crystal & space group & theory & refractive index at 589 nm (at 27° from c) & refractive index at 589 nm (at 20° from a) & refractive index at 589 nm (at 36° from b) \\
\hline
CuSb2F12 (copper(II) hexafluoroantimonate) & P-1, No. 2 & r²SCAN+rVV10 shifted to the HSE06 gap & 1.46 & 1.48 & 1.48 \\